Computed values

Within rev-vdW-DF2, an ordered monolayer of the carboxylic acid C12H24O2 (R-COOH → RCOO* + ½ H2, R = undecyl) on bare Ni(111) substrate (molecules packed at 3.85 per nm², 1 to a cell) is found to have a number of gauche torsions along the tails, N_g of 0 per cell, a mean number of adsorbate–substrate bonds of 2 per molecule and a mean molecule–substrate oxygen–nickel bond distance of 1.94 Å.
Within rev-vdW-DF2//r2SCAN+rVV10, the reaction O-H* + In(NMe2)3 → O-In(NMe2)2* + HNMe2 (first ligand exchange) on OH-terminated amorphous InGaZnO4 (6.9 OH nm⁻²) (periodic cell with a 1.16 nm² cross section) (remark: r2SCAN+rVV10 missed its lab check on barriers; a barrierless path may exist; a higher saddle may lie on the way; a lower path may exist; one patch of a glass that a learned potential made) is found to have an energy barrier relative to the adsorbed reactants of 0.72 eV, a saddle-point energy relative to the reactant asymptote of -2.20 eV and a reverse barrier height measured from the adsorbed product state of 0.12 eV.